Computed values

e + NbCl5(PH3) → PH3 + NbCl5+ + 2e (dissociative ionization, gas phase) by r2SCAN-D4//ωB97X-D3(BJ) (remark: not checked against measurements) -> thermodynamic energy threshold E_thr at 0 K 10.53 eV
the reaction SiCl4* → SiCl3* + Cl* on Si-terminated C54-TiSi2(111) precovered with 8.8 Si per nm², 1.36 nm² cell by harmonic transition-state theory on r2SCAN+rVV10//rev-vdW-DF2 (remark: the same calculation in rev-vdW-DF2 missed its lab check on clean surfaces' barriers; DFT didn't follow the whole path) -> 200 °C forward rate constant, log10(k/s⁻¹) 4.2, 300 °C forward rate constant, log10(k/s⁻¹) 5.6, 400 °C forward rate constant, log10(k/s⁻¹) 6.6, log10(k_rev/s⁻¹) at 300 °C, per site at unit coverages -0.5, log10 of the reactive sticking probability at 300 °C -7.2
diamond cubic Si in Fd-3m, Rh on Si's site, in its lowest form at each charge by r2SCAN -> V_rel (q = 0) -3.6 Å^3, min. slope of formation energy vs. (001) biaxial tensile strain across orientational variants of the defect, charge 0 -13 meV/%, largest (most positive or least negative) strain derivative of the formation energy among defect orientations, (001) biaxial tension, q = 0 48 meV/%, dE_f/dε for uniaxial stress ∥ [110] (ε > 0 in tension, q = 0, min. over orientations) -52 meV/%, strain derivative of the defect formation energy for uniaxial stress along [110] (tensile strain positive), charge state 0, maximum over defect orientations 39 meV/%
an isolated pair of neutral Ga and Re atoms, lowest electronic state found, relative to the separate atoms by scalar-relativistic PBE0 (remark: not checked against measurements) -> E_int at R = 0.35 Å 8072.0 eV, E_int at R = 0.4 Å 5465.9 eV, E_int at R = 0.45 Å 3835.6 eV, E_int at R = 0.5 Å 2757.6 eV, E_int at R = 0.6 Å 1457.0 eV, E_int at R = 0.7 Å 793.9 eV
F on O's site in amorphous Ga-Zn oxide (Ga:Zn = 1:1), charge +1, as a fluoride ion, with F bonded to Ga at 1.94 Å, Ga at 1.98 Å, Zn at 2.43 Å by r2SCAN (remark: a learned potential made the glass) -> highest harmonic LVM wavenumber of the defect in a rigid host 391 1/cm, Bader charge on that F atom -0.79 e
gas-phase dissociative ionization e⁻ + WPhCl5 → WPhCl4⁺ + Cl + 2 e⁻ by r2SCAN-D4//ωB97X-D3(BJ) (remark: not checked against measurements) -> thermodynamic energy threshold E_thr at 0 K 9.68 eV
AlMo3 in Pm-3n, no. 223, O interstitial, lowest-energy site, O coordinated by 1 Al and 3 Mo by r2SCAN (remark: rough, from a coarse k-mesh) -> Ω_rel 10.7 Å^3
one Pd atom on free-standing pristine monolayer h-BN, at 2% biaxial tension, at the transition state for passing through by r2SCAN+rVV10 -> vertical distance from the sheet midplane 0.26 angstrom, Bader charge of Pd -0.03 e, Hirshfeld spin population of Pd, N↑ − N↓ 0.00 μB, total spin moment M_tot 0 μB, shortest Pd–B distance d_min 1.93 angstrom, shortest Pd–N distance d_min 1.99 angstrom
wurtzite GaN doped with 16.7% B on the cation sites, (0001) epitaxial film, biaxial strain of -3%, alloy modelled by one Ga40B8N48 SQS, spatially uniform P reversal passing through hexagonal BN-like layers by r2SCAN+rVV10 (remark: this method missed its lab check; real films switch at far lower fields) -> E_c (intrinsic, max. path slope, forward) 47.9 MV/cm, intrinsic E_c from the steepest slope of the path (backward) 46.1 MV/cm
gas-phase dissociative electron attachment e⁻ + AlMe2(NH2) → AlMe2⁻ + NH2 by ωB97M-V//ωB97X-D3(BJ) (remark: not checked against measurements) -> thermodynamic energy threshold E_thr at 0 K 3.84 eV
gas-phase dissociative ionization e⁻ + ZnEt(SiMe3) → ZnEt + SiMe3⁺ + 2 e⁻ by r2SCAN-D4//ωB97X-D3(BJ) (remark: not checked against measurements) -> thermodynamic energy threshold E_thr at 0 K 8.93 eV
4H-SiC, complex formed by substitutional O on the C site and the Si vacancy, 4H structure, spin-1 center with net charge 0, h site of the C sublattice and k site of the Si sublattice, roughly Cs symmetry by HSE06 (remark: such values missed their lab check; not corrected for spin contamination) -> spin-spin contribution to the zero-field splitting D 1822 MHz, spin-spin ZFS parameter abs(E_SS) 296 MHz
WO3 in P21/c, interstitial Ta by HSE06 (remark: this charge state isn't settled) -> nearest-neighbor Ta-O distance (charge state +5) 1.95 angstrom
H at an O vacancy site in amorphous In Ga oxide with In and Ga in the atomic ratio 2:1, two H–In bonds (1.94 Å, 1.94 Å), first O neighbour of H at 2.52 Å, defect in the +1 charge state by r2SCAN (remark: a learned potential made the glass; this method's wavenumbers just missed their lab check) -> highest harmonic vibrational frequency of H 1301 1/cm, Bader charge of H -0.49 e
pristine W(110), (cyclopentadienyl)trimethoxohafnium adsorbed on a full inhibitor layer of (dimethylamino)trimethylsilane (bound by SiMe3(NMe2) → SiC5H14N* + ½ H2; 2.0 per nm²), in-plane cell area 1.48 nm², pressure of the gas 10 Pa by transition-state theory on r2SCAN+rVV10 (remark: not checked against measurements; with estimated vibrations) -> log10 of the equilibrium fractional coverage by the intact molecule at 250 °C, ignoring reactions -8.6
a shorted capacitor of polar (Pca21) ZrO2 (001) between RhAl(110) electrodes, 8 cation planes thick, CsCl-type RhAl strained to fit the film, abrupt single-domain model, polarization counted from cubic fluorite, planes counted from the interface that the polarization points away from by r2SCAN+rVV10 (remark: not checked against measurements) -> average Bader charge of the cations in cation plane 7 2.68 e, average Bader charge of the cations in cation plane 8 2.43 e
reaction RuH2(CO)2(g) + e⁻ → RuH(CO)2⁺(g) + H⁻(g) + e⁻ by PBE0-D3(BJ)//ωB97X-D3(BJ) (remark: not checked against measurements) -> thermodynamic energy threshold E_thr at 0 K 9.67 eV
reaction Ti(N(CH3)2)2Cl* + Al(CH3)3Cl* → Ti(N(CH3)2)2(CH3)Cl* + Al(CH3)2Cl* on Al-terminated Al3Ti(110) by RPBE//rev-vdW-DF2 -> transition-state energy relative to the separately adsorbed reactants 1.46 eV
β-Si3N4 in P63/m, no. 176, native Si interstitial, net magnetization 1 μB (q = -3), 0 μB (q = -4), metastable geometry for q = -4 by DD-r2SCAN (remark: an unsure charge correction; such values missed their lab check) -> full width at half maximum of the emission band at 0 K for hole capture at charge -4 0.56 eV
α-quartz SiO2, Au interstitial, net magnetization 1 μB (q = 0), 0 μB (q = -1), metastable geometry for q = 0 by r2SCAN (remark: one charge is never the lowest (negative U); this method missed its lab check) -> (0/-) acceptor level above the valence band 2.35 eV, (0/-) acceptor level below the conduction band 4.26 eV
sinoite (Si2N2O), substitutional Zn on the Si site, net magnetization 3 μB (q = +1), 2 μB (q = 0), metastable geometry for q = 0 by HISS + one-dimensional multiphonon theory with HSE06 coupling (remark: the spin is unsure; near or past the s-wave limit, so it only shows fast capture; such values missed their lab check badly, and real capture can be far faster) -> direct nonradiative multiphonon hole capture cross section at T = 300 K, initial charge state 0 3.2e-14 cm²
gas-phase reaction TaHF3⁻ → TaF3⁻ + H by ωB97M-V//ωB97X-D3(BJ) (remark: not checked against measurements) -> ΔE_diss(0 K) 3.11 eV
fluorinated monoclinic HfO2(-111), with 18.3 F per nm², Mo atom (bonded to 6 C) of intact adsorbed Mo(CO)6, coverage 0.76 per nm² by r2SCAN ΔSCF on r2SCAN+rVV10 geometries (remark: not checked against measurements; the surface is metastable, as it has a lower form; a bond of the surface opens; less sure for a transition metal in a compound) -> core-level Mo 3d5/2 binding-energy shift (relative to Mo bonded to 6 C in gaseous hexacarbonylmolybdenum) -0.10 eV, initial-state part of the Mo 3d5/2 shift (relative to Mo bonded to 6 C in gaseous hexacarbonylmolybdenum) 0.72 eV, final-state (screening) part of the Mo 3d5/2 shift (relative to Mo bonded to 6 C in gaseous hexacarbonylmolybdenum) -0.82 eV
reaction of a surface-bound acac ligand with one O adatom yielding surface-bound CH3C(O)CHC(CH2)O and OH on the (10-11) face of Ru, acac: acetylacetonate by rev-vdW-DF2 (remark: not checked against measurements) -> ΔE of reaction with adsorbates at infinite separation 0.03 eV